Q: What does DFT-PBEsol give for MgZn4S5 (I-4m2)?
A: The ΔHf is -0.94 eV per atom.

Q: What does DFT-r2SCAN give for Ca3Cl3P perovskite (remark: without LO-TO splitting)?
A: The highest-frequency Γ mode without LO–TO splitting is 279 cm⁻¹.